Relaxed structures from a DFT study of Y on Au's site at the 1/2⟨110⟩ 60° dislocation in Au (Fm-3m)

They can include metastable forms and reference structures, such as a clean host or a free molecule. Learned potentials proposed many of the starting structures, and made any amorphous part.

The defect in the dipole's cell (Au629Y), relaxed in PBEsol with the first 426 atoms held:
630
Lattice="43.9403 0 -0.7218 1.2405 28.2963 0.7132 0 0 8.6613" pbc="T T T"
Au 30.898 0.944 -0.379
Au 36.045 0.956 -0.277
Au 27.482 3.318 -0.309
Au 32.586 3.256 -0.284
Au 22.343 3.484 -0.265
Au 42.462 10.467 -0.264
Au 44.093 12.923 -0.321
Au 37.706 3.279 -0.156
Au 29.203 5.614 -0.243
Au 34.266 5.583 -0.192
Au 24.117 5.735 -0.234
Au 30.933 7.942 -0.177
Au 25.957 8.037 -0.189
Au 40.888 8.031 -0.162
Au 37.557 10.347 -0.157
Au 39.202 12.779 -0.186
Au 40.848 15.215 -0.201
Au 42.473 17.647 -0.219
Au 41.219 1.049 -0.068
Au 39.33 5.637 -0.109
Au 35.922 7.942 -0.146
Au 32.637 10.303 -0.128
Au 27.719 10.375 -0.126
Au 29.42 12.727 -0.066
Au 34.316 12.698 -0.105
Au 35.974 15.122 -0.09
Au 37.597 17.567 -0.061
Au 42.842 3.41 -0.025
Au 31.095 15.093 -0.016
Au 32.749 17.485 0.031
Au 39.181 20.022 -0.03
Au 34.386 19.933 0.081
Au 32.21 22.332 0.143
Au 37.485 22.38 0.122
Au 33.931 24.628 0.185
Au 3.418 10.666 0.269
Au 39.146 24.696 0.317
Au 30.442 26.945 0.264
Au 35.608 26.94 0.29
Au 1.867 8.208 0.388
Au 1.799 15.387 0.369
Au 40.818 26.998 0.543
Au 42.774 22.468 0.58
Au 0.494 5.775 0.713
Au 44.384 24.811 0.692
Au 2.457 1.239 0.805
Au 4.097 3.591 0.917
Au 33.466 0.942 1.093
Au 28.332 0.979 1.065
Au 7.662 1.351 1.085
Au 30.035 3.273 1.136
Au 35.143 3.259 1.212
Au 24.919 3.391 1.15
Au 19.751 3.582 1.217
Au 31.735 5.588 1.218
Au 26.666 5.664 1.198
Au 21.545 5.822 1.233
Au 5.761 5.899 1.224
Au 43.357 8.107 1.224
Au 40.011 10.398 1.245
Au 41.647 12.837 1.196
Au 43.294 15.285 1.17
Au 38.634 0.983 1.28
Au 9.334 3.659 1.262
Au 14.542 3.7 1.284
Au 36.798 5.597 1.295
Au 16.305 5.97 1.303
Au 33.429 7.931 1.283
Au 28.44 7.978 1.257
Au 38.409 7.977 1.301
Au 23.492 8.119 1.263
Au 18.646 8.322 1.307
Au 30.175 10.324 1.317
Au 35.1 10.313 1.308
Au 36.76 12.731 1.304
Au 38.409 15.168 1.304
Au 40.026 17.601 1.315
Au 41.597 20.023 1.274
Au 43.805 1.14 1.448
Au 40.27 3.332 1.357
Au 41.872 5.698 1.374
Au 11.007 5.981 1.366
Au 9.122 8.33 1.445
Au 13.89 8.419 1.369
Au 31.869 12.694 1.362
Au 33.537 15.089 1.395
Au 35.174 17.517 1.433
Au 10.721 10.801 1.496
Au 36.775 19.988 1.486
Au 4.005 22.616 1.545
Au 2.067 27.171 1.468
Au 5.866 10.718 1.619
Au 7.485 13.149 1.627
Au 9.132 15.587 1.625
Au 32.012 19.907 1.557
Au 7.477 20.34 1.625
Au 34.857 22.341 1.558
Au 31.326 24.63 1.641
Au 5.604 24.982 1.56
Au 7.237 27.334 1.633
Au 4.296 8.295 1.67
Au 4.246 15.476 1.737
Au 5.88 17.917 1.686
Au 2.531 20.204 1.712
Au 40.108 22.419 1.679
Au 36.535 24.66 1.654
Au 33.023 26.926 1.703
Au 0.971 10.565 1.813
Au 2.598 13.026 1.765
Au 0.98 17.745 1.847
Au 38.207 26.967 1.826
Au 41.772 24.726 1.986
Au 43.414 27.073 2.108
Au 1.488 3.501 2.22
Au 3.093 5.848 2.314
Au 5.052 1.319 2.366
Au 30.898 0.944 2.508
Au 36.045 0.956 2.61
Au 10.262 1.38 2.627
Au 27.482 3.318 2.578
Au 32.586 3.256 2.603
Au 22.343 3.484 2.622
Au 6.723 3.623 2.591
Au 29.203 5.614 2.644
Au 42.462 10.467 2.623
Au 44.093 12.923 2.566
Au 44.024 20.101 2.555
Au 37.706 3.279 2.731
Au 11.938 3.695 2.737
Au 17.148 3.66 2.698
Au 34.266 5.583 2.695
Au 24.117 5.735 2.653
Au 18.942 5.908 2.709
Au 30.933 7.942 2.711
Au 35.922 7.942 2.741
Au 25.957 8.037 2.698
Au 40.888 8.031 2.725
Au 21.054 8.219 2.725
Au 37.557 10.347 2.73
Au 39.202 12.779 2.701
Au 40.848 15.215 2.687
Au 42.473 17.647 2.668
Au 41.219 1.049 2.819
Au 39.33 5.637 2.779
Au 8.383 5.939 2.796
Au 13.651 5.997 2.784
Au 11.514 8.386 2.846
Au 16.263 8.397 2.781
Au 32.637 10.303 2.759
Au 27.719 10.375 2.761
Au 29.42 12.727 2.821
Au 34.316 12.698 2.782
Au 35.974 15.122 2.797
Au 37.597 17.567 2.826
Au 42.842 3.41 2.863
Au 13.146 10.839 2.897
Au 31.095 15.093 2.871
Au 32.749 17.485 2.918
Au 39.181 20.022 2.857
Au 1.439 22.538 2.922
Au 3.031 24.902 2.941
Au 6.713 8.3 2.967
Au 8.297 10.752 2.992
Au 9.92 13.196 3.019
Au 34.386 19.933 2.969
Au 32.21 22.332 3.03
Au 37.485 22.38 3.009
Au 6.548 22.679 3.028
Au 4.653 27.264 2.984
Au 5.044 13.1 3.134
Au 6.69 15.538 3.118
Au 8.333 17.971 3.086
Au 4.998 20.283 3.091
Au 33.931 24.628 3.072
Au 8.168 25.039 3.072
Au 3.418 10.666 3.156
Au 3.428 17.845 3.199
Au 39.146 24.696 3.204
Au 30.442 26.945 3.151
Au 35.608 26.94 3.177
Au 9.827 27.364 3.191
Au 1.867 8.208 3.275
Au 1.799 15.387 3.256
Au 40.818 26.998 3.43
Au 42.774 22.468 3.467
Au 0.494 5.775 3.6
Au 44.384 24.811 3.579
Au 2.457 1.239 3.692
Au 4.097 3.591 3.804
Au 33.466 0.942 3.98
Au 28.332 0.979 3.952
Au 7.662 1.351 3.972
Au 30.035 3.273 4.023
Au 24.919 3.391 4.037
Au 35.143 3.259 4.099
Au 19.751 3.582 4.104
Au 9.334 3.659 4.149
Au 31.735 5.588 4.105
Au 26.666 5.664 4.085
Au 21.545 5.822 4.12
Au 5.761 5.899 4.111
Au 28.44 7.978 4.144
Au 43.357 8.107 4.111
Au 40.011 10.398 4.132
Au 41.647 12.837 4.083
Au 43.294 15.285 4.057
Au 38.634 0.983 4.167
Au 40.27 3.332 4.244
Au 14.542 3.7 4.171
Au 36.798 5.597 4.182
Au 16.305 5.97 4.191
Au 33.429 7.931 4.17
Au 38.409 7.977 4.188
Au 23.492 8.119 4.15
Au 18.646 8.322 4.194
Au 30.175 10.324 4.204
Au 35.1 10.313 4.195
Au 31.869 12.694 4.249
Au 36.76 12.731 4.191
Au 38.409 15.168 4.191
Au 40.026 17.601 4.202
Au 41.597 20.023 4.161
Au 43.805 1.14 4.335
Au 41.872 5.698 4.261
Au 11.007 5.981 4.253
Au 9.122 8.33 4.332
Au 13.89 8.419 4.257
Au 33.537 15.089 4.282
Au 35.174 17.517 4.32
Au 10.721 10.801 4.383
Au 32.012 19.907 4.444
Au 36.775 19.988 4.373
Au 34.857 22.341 4.445
Au 4.005 22.616 4.433
Au 5.604 24.982 4.447
Au 2.067 27.171 4.355
Au 5.866 10.718 4.506
Au 7.485 13.149 4.514
Au 9.132 15.587 4.512
Au 7.477 20.34 4.512
Au 31.326 24.63 4.528
Au 36.535 24.66 4.541
Au 7.237 27.334 4.52
Au 4.296 8.295 4.557
Au 4.246 15.476 4.624
Au 5.88 17.917 4.573
Au 2.531 20.204 4.599
Au 40.108 22.419 4.566
Au 33.023 26.926 4.59
Au 0.971 10.565 4.7
Au 2.598 13.026 4.652
Au 0.98 17.745 4.734
Au 38.207 26.968 4.713
Au 41.772 24.726 4.873
Au 43.414 27.073 4.996
Au 1.488 3.501 5.107
Au 3.093 5.848 5.201
Au 5.052 1.319 5.253
Au 30.898 0.944 5.395
Au 44.024 20.101 5.442
Au 36.045 0.956 5.497
Au 10.262 1.38 5.514
Au 27.482 3.318 5.465
Au 32.586 3.256 5.49
Au 22.343 3.484 5.51
Au 6.723 3.623 5.478
Au 29.203 5.614 5.531
Au 24.117 5.735 5.54
Au 42.462 10.467 5.51
Au 44.093 12.923 5.453
Au 37.706 3.279 5.618
Au 11.938 3.695 5.624
Au 17.148 3.66 5.586
Au 34.266 5.583 5.582
Au 18.942 5.908 5.596
Au 30.933 7.942 5.598
Au 35.922 7.942 5.628
Au 25.957 8.037 5.586
Au 40.888 8.031 5.612
Au 21.054 8.219 5.612
Au 32.637 10.303 5.647
Au 37.557 10.347 5.617
Au 27.719 10.375 5.648
Au 39.202 12.779 5.588
Au 40.848 15.215 5.574
Au 42.473 17.647 5.555
Au 41.219 1.049 5.706
Au 39.33 5.637 5.666
Au 8.383 5.94 5.683
Au 13.651 5.997 5.671
Au 11.514 8.386 5.733
Au 16.263 8.397 5.668
Au 29.42 12.727 5.709
Au 34.316 12.698 5.669
Au 35.974 15.122 5.685
Au 37.597 17.567 5.713
Au 39.181 20.022 5.744
Au 42.842 3.41 5.75
Au 13.145 10.839 5.784
Au 31.095 15.093 5.758
Au 32.749 17.485 5.805
Au 1.439 22.538 5.809
Au 3.031 24.902 5.828
Au 6.713 8.3 5.855
Au 8.297 10.752 5.879
Au 9.92 13.196 5.906
Au 34.386 19.933 5.856
Au 32.21 22.332 5.917
Au 37.485 22.38 5.896
Au 6.548 22.679 5.916
Au 4.653 27.264 5.871
Au 3.418 10.666 6.043
Au 5.044 13.1 6.021
Au 6.69 15.538 6.005
Au 8.333 17.971 5.973
Au 4.998 20.283 5.978
Au 33.931 24.628 5.959
Au 8.168 25.039 5.959
Au 30.442 26.945 6.038
Au 1.799 15.387 6.143
Au 3.428 17.845 6.086
Au 39.146 24.696 6.091
Au 35.608 26.94 6.064
Au 9.827 27.364 6.078
Au 1.867 8.208 6.162
Au 40.818 26.998 6.317
Au 42.774 22.468 6.354
Au 0.494 5.775 6.487
Au 44.384 24.811 6.466
Au 2.457 1.239 6.579
Au 4.097 3.591 6.692
Au 28.332 0.979 6.839
Au 33.466 0.942 6.867
Au 7.662 1.351 6.859
Au 30.035 3.273 6.91
Au 24.919 3.391 6.925
Au 43.294 15.285 6.944
Au 35.143 3.259 6.987
Au 19.751 3.582 6.991
Au 9.334 3.659 7.037
Au 31.735 5.588 6.992
Au 26.666 5.664 6.973
Au 21.545 5.822 7.007
Au 5.761 5.899 6.998
Au 28.44 7.978 7.031
Au 23.492 8.119 7.038
Au 43.357 8.107 6.999
Au 40.011 10.398 7.019
Au 41.647 12.837 6.971
Au 41.597 20.023 7.048
Au 38.634 0.983 7.053
Au 40.27 3.332 7.131
Au 14.542 3.7 7.058
Au 36.798 5.597 7.069
Au 41.872 5.698 7.149
Au 11.007 5.981 7.14
Au 16.305 5.97 7.078
Au 33.429 7.931 7.057
Au 38.409 7.977 7.075
Au 18.646 8.322 7.081
Au 13.89 8.419 7.144
Au 30.175 10.324 7.091
Au 35.1 10.313 7.083
Au 31.869 12.694 7.136
Au 36.76 12.731 7.079
Au 38.409 15.168 7.079
Au 40.026 17.601 7.09
Au 43.805 1.14 7.223
Au 9.122 8.33 7.219
Au 33.537 15.089 7.17
Au 35.174 17.517 7.208
Au 2.067 27.171 7.242
Au 10.721 10.801 7.27
Au 32.012 19.907 7.332
Au 36.775 19.988 7.26
Au 34.857 22.341 7.333
Au 4.005 22.616 7.32
Au 5.604 24.982 7.334
Au 4.296 8.295 7.444
Au 5.866 10.718 7.393
Au 7.485 13.149 7.402
Au 9.132 15.587 7.399
Au 7.477 20.34 7.399
Au 31.326 24.63 7.415
Au 36.535 24.66 7.429
Au 7.237 27.334 7.407
Au 2.598 13.026 7.539
Au 4.246 15.476 7.511
Au 5.88 17.917 7.461
Au 2.531 20.204 7.486
Au 40.108 22.419 7.454
Au 33.023 26.926 7.478
Au 0.971 10.565 7.586
Au 0.98 17.745 7.621
Au 38.207 26.967 7.601
Au 41.772 24.726 7.76
Au 43.414 27.073 7.883
Au 1.488 3.502 7.994
Au 5.052 1.319 8.14
Au 3.093 5.848 8.088
Au 44.024 20.101 8.33
Au 10.262 1.38 8.401
Au 6.723 3.623 8.365
Au 11.938 3.695 8.511
Au 17.148 3.66 8.472
Au 18.942 5.908 8.483
Au 21.054 8.219 8.499
Au 8.383 5.939 8.569
Au 13.651 5.997 8.558
Au 11.514 8.386 8.62
Au 16.263 8.397 8.555
Au 6.713 8.3 8.741
Au 13.146 10.839 8.671
Au 1.439 22.538 8.695
Au 3.031 24.902 8.715
Au 8.297 10.752 8.766
Au 9.92 13.196 8.793
Au 6.548 22.679 8.802
Au 8.168 25.039 8.846
Au 4.653 27.264 8.757
Au 5.044 13.1 8.908
Au 6.69 15.538 8.892
Au 8.333 17.971 8.86
Au 4.998 20.283 8.865
Au 3.428 17.845 8.973
Au 9.827 27.364 8.965
Au 25.769 1.056 -0.358
Au 20.599 1.248 -0.285
Au 24.544 12.893 -0.036
Au 26.217 15.233 0.035
Au 21.356 15.433 0.071
Au 27.9 17.571 0.098
Au 23.048 17.797 0.144
Au 29.646 19.94 0.145
Au 24.865 20.134 0.2
Y 19.927 20.288 0.22
Au 26.93 22.438 0.218
Au 28.72 24.681 0.229
Au 21.771 22.623 0.277
Au 23.551 24.884 0.307
Au 18.387 25.036 0.346
Au 25.288 27.114 0.327
Au 20.11 27.301 0.399
Au 23.184 1.145 1.119
Au 18.013 1.338 1.194
Au 12.844 1.403 1.217
Au 25.277 10.453 1.324
Au 20.42 10.663 1.357
Au 15.572 10.827 1.417
Au 26.978 12.797 1.392
Au 22.113 12.996 1.425
Au 12.356 13.233 1.534
Au 17.238 13.186 1.472
Au 28.654 15.141 1.454
Au 23.787 15.341 1.497
Au 18.915 15.521 1.532
Au 30.323 17.5 1.51
Au 14.02 15.631 1.564
Au 25.479 17.681 1.566
Au 20.629 17.833 1.62
Au 10.785 18.006 1.617
Au 15.704 18.001 1.605
Au 27.27 20.025 1.617
Au 12.442 20.393 1.638
Au 29.558 22.368 1.624
Au 9.078 22.725 1.625
Au 22.44 20.222 1.683
Au 17.396 20.359 1.684
Au 24.336 22.528 1.695
Au 14.138 22.74 1.701
Au 19.195 22.7 1.741
Au 26.122 24.767 1.713
Au 10.729 25.064 1.705
Au 27.86 27.008 1.734
Au 20.952 24.96 1.777
Au 15.835 25.063 1.784
Au 22.69 27.204 1.81
Au 12.404 27.383 1.825
Au 17.535 27.367 1.857
Au 25.763 1.049 2.53
Au 20.6 1.248 2.602
Au 15.423 1.4 2.654
Au 22.846 10.55 2.779
Au 17.996 10.765 2.829
Au 24.546 12.892 2.85
Au 19.676 13.098 2.892
Au 14.797 13.237 2.942
Au 26.219 15.231 2.92
Au 21.366 15.4 2.974
Au 11.574 15.622 3.032
Au 16.474 15.61 2.988
Au 27.902 17.572 2.984
Au 23.065 17.777 3.037
Au 18.174 17.968 3.045
Au 29.655 19.939 3.026
Au 13.244 18.017 3.052
Au 24.891 20.132 3.102
Au 19.932 20.304 3.118
Au 9.951 20.378 3.065
Au 14.902 20.388 3.114
Au 26.928 22.437 3.106
Au 11.606 22.743 3.111
Au 28.72 24.68 3.117
Au 21.752 22.606 3.163
Au 16.655 22.73 3.168
Au 23.522 24.86 3.193
Au 13.283 25.072 3.202
Au 18.373 25.056 3.246
Au 25.271 27.099 3.214
Au 20.111 27.3 3.285
Au 14.967 27.391 3.298
Au 23.184 1.144 4.006
Au 18.015 1.338 4.081
Au 12.844 1.404 4.105
Au 25.277 10.452 4.211
Au 20.419 10.661 4.245
Au 15.571 10.831 4.303
Au 26.979 12.796 4.279
Au 22.12 12.971 4.317
Au 28.654 15.142 4.342
Au 12.356 13.233 4.42
Au 17.239 13.197 4.357
Au 23.795 15.332 4.387
Au 18.92 15.543 4.416
Au 14.024 15.633 4.449
Au 30.325 17.501 4.397
Au 25.487 17.677 4.455
Au 20.629 17.876 4.484
Au 10.786 18.004 4.505
Au 15.713 18.01 4.491
Au 27.301 20.026 4.504
Au 22.424 20.219 4.546
Au 12.413 20.393 4.528
Au 29.556 22.365 4.511
Au 9.076 22.724 4.513
Au 17.423 20.366 4.55
Au 24.322 22.524 4.582
Au 14.128 22.746 4.591
Au 19.19 22.693 4.612
Au 26.115 24.763 4.598
Au 10.728 25.064 4.592
Au 27.858 27.006 4.62
Au 20.945 24.954 4.666
Au 15.827 25.071 4.672
Au 22.687 27.201 4.697
Au 12.404 27.383 4.713
Au 17.522 27.396 4.742
Au 25.763 1.049 5.415
Au 20.6 1.248 5.489
Au 15.424 1.396 5.55
Au 22.847 10.545 5.672
Au 17.996 10.768 5.715
Au 24.546 12.891 5.74
Au 19.677 13.104 5.776
Au 14.798 13.237 5.828
Au 26.22 15.231 5.811
Au 21.364 15.421 5.835
Au 11.575 15.622 5.919
Au 16.474 15.609 5.874
Au 27.902 17.572 5.873
Au 23.065 17.783 5.914
Au 13.244 18.018 5.937
Au 18.172 17.965 5.93
Au 29.656 19.94 5.926
Au 24.892 20.131 5.956
Au 19.93 20.307 5.986
Au 9.95 20.378 5.962
Au 14.905 20.387 5.971
Au 26.927 22.437 5.992
Au 21.749 22.606 6.05
Au 11.604 22.744 6.001
Au 16.656 22.733 6.046
Au 28.719 24.679 6.003
Au 23.522 24.859 6.08
Au 13.284 25.072 6.092
Au 18.37 25.069 6.104
Au 25.271 27.098 6.1
Au 20.112 27.302 6.173
Au 14.968 27.389 6.189
Au 23.185 1.145 6.892
Au 18.012 1.338 6.968
Au 12.845 1.402 6.992
Au 25.277 10.454 7.098
Au 20.42 10.664 7.132
Au 15.572 10.828 7.189
Au 26.979 12.797 7.167
Au 22.113 12.998 7.201
Au 17.238 13.19 7.242
Au 28.654 15.142 7.229
Au 12.355 13.233 7.306
Au 23.787 15.341 7.274
Au 18.915 15.528 7.303
Au 14.02 15.63 7.335
Au 30.324 17.5 7.285
Au 25.479 17.682 7.344
Au 20.626 17.855 7.352
Au 10.785 18.005 7.392
Au 15.704 18 7.378
Au 27.27 20.025 7.394
Au 22.446 20.227 7.412
Au 12.443 20.393 7.415
Au 17.4 20.356 7.416
Au 29.558 22.368 7.399
Au 9.078 22.725 7.4
Au 24.334 22.527 7.468
Au 14.137 22.74 7.478
Au 19.19 22.719 7.476
Au 26.121 24.766 7.484
Au 10.729 25.064 7.48
Au 27.86 27.008 7.506
Au 20.955 24.964 7.553
Au 15.835 25.062 7.562
Au 22.691 27.206 7.584
Au 12.404 27.382 7.6
Au 17.535 27.367 7.634
Au 15.427 1.391 8.433
Au 22.845 10.555 8.555
Au 17.996 10.766 8.601
Au 19.677 13.101 8.663
Au 14.79 13.223 8.715
Au 11.574 15.621 8.806
Au 16.456 15.577 8.761
Au 18.156 17.929 8.82
Au 13.244 18.017 8.825
Au 9.959 20.379 8.844
Au 14.93 20.383 8.873
Au 11.608 22.743 8.886
Au 16.673 22.718 8.937
Au 13.287 25.07 8.978
Au 14.97 27.388 9.074

The defect in the perfect supercell (Au242Y), relaxed in PBEsol with the first 39 atoms held:
243
Lattice="22.5026 0 1.4436 12.5015 21.2157 1.4436 0 0 8.6613" pbc="T T T"
Au 7.501 7.072 1.444
Au 9.168 9.429 1.444
Au 8.334 4.715 2.887
Au 10.001 7.072 2.887
Au 6.667 9.429 2.887
Au 11.668 9.429 2.887
Au 26.67 9.429 2.887
Au 18.336 11.787 2.887
Au 23.336 11.787 2.887
Au 20.002 14.144 2.887
Au 21.669 16.501 2.887
Au 7.501 7.072 4.331
Au 9.168 9.429 4.331
Au 20.836 11.787 4.331
Au 22.503 14.144 4.331
Au 8.334 4.715 5.774
Au 10.001 7.072 5.774
Au 6.667 9.429 5.774
Au 11.668 9.429 5.774
Au 26.67 9.429 5.774
Au 18.336 11.787 5.774
Au 23.336 11.787 5.774
Au 20.002 14.144 5.774
Au 21.669 16.501 5.774
Au 7.501 7.072 7.218
Au 9.168 9.429 7.218
Au 20.836 11.787 7.218
Au 22.503 14.144 7.218
Au 8.334 4.715 8.661
Au 10.001 7.072 8.661
Au 6.667 9.429 8.661
Au 11.668 9.429 8.661
Au 26.67 9.429 8.661
Au 18.336 11.787 8.661
Au 23.336 11.787 8.661
Au 20.002 14.144 8.661
Au 21.669 16.501 8.661
Au 20.836 11.787 10.105
Au 22.503 14.144 10.105
Au 7.508 0.001 1.436
Au 12.492 -0.001 1.443
Au 4.175 2.361 1.443
Au 9.169 2.359 1.444
Au 14.165 2.358 1.441
Au 5.835 4.716 1.444
Au 10.833 4.715 1.442
Au 15.834 4.717 1.442
Au 12.5 7.071 1.443
Au 17.5 7.082 1.441
Au 14.168 9.426 1.442
Au 10.834 11.783 1.443
Au 15.835 11.79 1.442
Au 12.504 14.136 1.443
Au 14.169 16.5 1.443
Au 2.543 -0.002 1.458
Au 17.466 -0.001 1.461
Au 19.16 2.393 1.462
Au 12.542 21.209 1.461
Au 5.04 0 2.888
Au 9.989 0 2.882
Au 14.959 0 2.9
Au 20.008 0 2.895
Au 1.668 2.352 2.886
Au 6.67 2.36 2.887
Au 11.665 2.359 2.886
Au 16.655 2.367 2.889
Au 21.666 2.351 2.886
Au 3.331 4.713 2.887
Au 13.331 4.715 2.884
Au 23.334 4.71 2.886
Au 18.322 4.757 2.901
Au 5 7.072 2.887
Au 14.997 7.075 2.885
Au 20.003 7.081 2.888
Au 25.003 7.071 2.888
Au 16.665 9.44 2.882
Au 21.671 9.431 2.888
Au 8.332 11.785 2.888
Au 13.338 11.777 2.882
Au 28.335 11.784 2.889
Au 9.999 14.135 2.889
Au 15.006 14.14 2.886
Au 25.001 14.142 2.888
Au 30 14.139 2.889
Au 11.682 16.46 2.903
Au 16.671 16.5 2.887
Au 26.665 16.498 2.889
Au 31.668 16.487 2.89
Au 13.35 18.848 2.893
Au 33.349 18.82 2.908
Au 18.338 18.857 2.887
Au 23.332 18.856 2.887
Au 28.324 18.853 2.889
Au 2.541 -0.002 4.318
Au 7.512 0 4.335
Au 12.461 0 4.33
Au 17.48 0.01 4.328
Au 4.172 2.36 4.329
Au 9.167 2.359 4.33
Au 14.159 2.361 4.33
Au 19.152 2.375 4.33
Au 5.835 4.715 4.329
Au 10.833 4.715 4.33
Au 15.825 4.724 4.329
Au 20.832 4.713 4.33
Au 12.5 7.071 4.33
Au 17.488 7.109 4.33
Au 22.504 7.069 4.331
Au 14.167 9.429 4.331
Au 19.17 9.435 4.331
Au 24.17 9.428 4.331
Au 10.833 11.781 4.331
Au 15.836 11.786 4.331
Au 25.836 11.786 4.331
Au 12.514 14.107 4.332
Au 17.503 14.144 4.331
Au 27.503 14.145 4.331
Au 14.177 16.491 4.332
Au 19.171 16.5 4.331
Au 24.169 16.5 4.332
Au 29.173 16.506 4.331
Au 15.844 18.854 4.332
Au 20.836 18.857 4.33
Au 25.83 18.855 4.331
Au 30.838 18.864 4.332
Au 12.521 21.205 4.334
Au 0.035 -0.002 5.757
Au 5.01 0 5.774
Au 9.993 -0.001 5.782
Au 14.957 0 5.759
Au 19.996 0 5.764
Au 1.677 2.361 5.773
Au 6.671 2.36 5.774
Au 11.665 2.358 5.774
Au 16.654 2.367 5.769
Au 21.667 2.352 5.774
Au 3.338 4.716 5.772
Au 13.332 4.715 5.774
Au 23.333 4.71 5.774
Au 18.32 4.756 5.758
Au 5.003 7.071 5.773
Au 14.997 7.075 5.775
Au 20.003 7.081 5.772
Au 25.003 7.07 5.774
Au 16.665 9.439 5.779
Au 21.671 9.431 5.773
Au 8.331 11.785 5.774
Au 13.338 11.776 5.779
Au 28.335 11.788 5.774
Au 9.999 14.136 5.774
Au 15.006 14.141 5.776
Au 25.003 14.144 5.774
Au 30.002 14.147 5.774
Au 11.68 16.459 5.761
Au 16.672 16.5 5.777
Au 26.672 16.501 5.774
Au 31.673 16.503 5.775
Au 13.348 18.848 5.772
Au 33.353 18.842 5.775
Au 18.338 18.856 5.775
Au 23.332 18.855 5.774
Au 28.334 18.862 5.776
Au 2.516 0.002 7.217
Au 7.498 0 7.22
Au 12.495 -0.001 7.217
Au 17.459 0.002 7.199
Au 4.174 2.36 7.217
Au 9.17 2.359 7.217
Au 14.164 2.358 7.218
Au 19.159 2.396 7.196
Au 5.835 4.715 7.218
Au 10.834 4.715 7.217
Au 15.834 4.715 7.218
Au 20.838 4.731 7.215
Au 12.499 7.071 7.217
Au 17.499 7.079 7.219
Au 22.505 7.077 7.215
Au 14.169 9.426 7.22
Au 19.169 9.433 7.218
Au 24.169 9.43 7.216
Au 10.832 11.782 7.218
Au 15.835 11.79 7.219
Au 25.835 11.785 7.217
Au 12.502 14.134 7.22
Au 17.503 14.144 7.218
Au 27.502 14.143 7.217
Au 14.168 16.498 7.219
Au 19.17 16.501 7.219
Au 24.168 16.5 7.217
Au 29.172 16.504 7.219
Au 15.838 18.857 7.22
Au 20.834 18.857 7.217
Au 25.827 18.854 7.218
Au 30.839 18.864 7.22
Au 33.347 18.82 8.643
Au 5.006 0 8.661
Au 10.003 0 8.659
Au 1.678 2.361 8.663
Au 6.673 2.36 8.66
Au 11.666 2.359 8.661
Au 16.671 2.356 8.66
Au 21.691 2.39 8.662
Au 3.338 4.716 8.663
Au 13.334 4.714 8.661
Au 18.334 4.729 8.662
Au 23.36 4.746 8.66
Au 5.003 7.071 8.662
Au 14.999 7.07 8.661
Au 20.004 7.081 8.661
Au 25.015 7.087 8.661
Au 16.668 9.432 8.661
Au 21.67 9.432 8.661
Au 8.332 11.783 8.662
Au 13.335 11.783 8.662
Au 28.336 11.786 8.66
Au 9.998 14.134 8.662
Au 15.003 14.145 8.662
Au 25.001 14.143 8.661
Au 30.001 14.14 8.66
Au 11.668 16.486 8.662
Au 16.669 16.501 8.662
Au 26.665 16.497 8.659
Au 31.666 16.488 8.662
Au 13.335 18.857 8.662
Au 18.337 18.857 8.661
Au 23.329 18.856 8.662
Au 28.322 18.851 8.659
Au 20.838 4.728 10.105
Au 22.503 7.074 10.106
Au 19.17 9.434 10.104
Au 24.166 9.426 10.106
Au 25.83 11.777 10.104
Au 17.504 14.145 10.105
Au 27.489 14.124 10.105
Au 19.169 16.501 10.105
Au 24.168 16.5 10.105
Au 29.145 16.468 10.106
Au 30.811 18.824 10.104
Au 15.839 18.858 10.105
Au 20.833 18.857 10.105
Au 25.828 18.855 10.105
Au 27.487 21.212 10.105
Y 32.503 21.213 10.104
